Formula & Space group & Theory & Magnetic moment [μB per atom] \\
\hline
Na2Ba3(CN2)4 & P21/c, #14 & r2SCAN+rVV10 & 0.00 \\